{"compound": "N2H4 adsorbate on the clean (111) surface of iridium", "system": "non-dissociative adsorption, θ = 0.98 nm⁻²", "method": "RPBE", "shortest N-Ir bond length between adsorbate and surface [Å]": 2.19}